First-principles data

Compound  System  Method  Remark  Result
uncharged 180° domain wall in a CuInP2S6-type monolayer of CuInP2S6  at -2% biaxial strain, started between two rows of mobile ions, two walls per 4 cells  LDA  not checked against measurements; the wall may be at a saddle, and functionals differ widely  DW energy EDW (negative if the striped state is preferred) -6.09 meV/Å; wall width (from the steepest gradient between rows) 5.1 Å; ratio of the peak polar displacement between domain walls to that of the monodomain layer 1
uncharged 180° domain wall in an NbOI2-type monolayer of NbOCl2  started between two pairs of chains, two walls per 2 cells  r2SCAN+rVV10  not checked against measurements; the wall may be at a saddle, and functionals differ widely  DW energy EDW (negative if the striped state is preferred) 0.08 meV/Å; ratio of the peak polar displacement between domain walls to that of the monodomain layer 1